Computed values

formula & symmetry & system & theory & mean distance to the nearest neighbour [Å] & distance between the film's outermost nuclei [Å] & shortest distance between two atoms [Å] \\
\hline
PdPb2 & I4/mcm & (101) surface, 11.3 Å film & DFT-PBE & 2.895 & 9.690 & 2.785 \\
LaCuOS & P4/nmm & (100) surface, 4.0 Å film & DFT-PBE & 2.291 & 2.712 & 2.277 \\